When Ga2NP in R3m (+3% biaxial strain in the (0001) plane) is calculated with r2SCAN (remark: without LO-TO splitting), the highest zone-center phonon is 635 cm⁻¹.
We ran MACE-MPA-0 (machine-learned potential) on FeIn3 in P4_2/mnm (remark: without LO-TO splitting) and found that its highest zone-center phonon is 205 cm⁻¹.
When Cu4Si in I4/m (+2.25% uniaxial strain along [001], other dimensions held) is calculated with r2SCAN (remark: without LO-TO splitting), the highest zone-center phonon is 271 cm⁻¹.
We ran PBEsol on ordered SrS0.5Se0.5 in R-3m (remark: without LO-TO splitting) and found that its highest zone-center phonon is 208 cm⁻¹.
We ran PBEsol on VRu2Si in P4/mmm (remark: without LO-TO splitting) and found that its highest zone-center phonon is 397 cm⁻¹.
We ran WC on SrIn2Se4 in I422 (remark: without LO-TO splitting) and found that its highest zone-center phonon is 240 cm⁻¹.
When Cs2MoO2S2 in C2/c (-2.4% biaxial strain in the (001) plane) is calculated with r2SCAN (remark: without LO-TO splitting), the highest zone-center phonon is 887 cm⁻¹.
We ran r2SCAN on YRuO3 in Pnma (remark: without LO-TO splitting) and found that its highest zone-center phonon is 582 cm⁻¹.
When InGa2B2Sb5 in R3m (at 1.5 GPa) is calculated with SevenNet-0 (machine-learned potential) (remark: doubtful: it relaxed to a cell whose proportions differ from the given one's by over 8%; without LO-TO splitting), the highest zone-center phonon is 479 cm⁻¹.
When Zr2RuSi2 in Immm (-1% uniaxial strain along [001]) is calculated with HSE06 (remark: without LO-TO splitting), the highest zone-center phonon is 438 cm⁻¹.
We ran r2SCAN on In2AlAsSb2 in I-4m2 (+1.5% biaxial strain in the (001) plane) (remark: without LO-TO splitting) and found that its highest zone-center phonon is 313 cm⁻¹.
When ZnNi2Sb in Fm-3m (on the lattice of MgNi2Sb) is calculated with PBEsol (remark: without LO-TO splitting), the highest zone-center phonon is 158 cm⁻¹.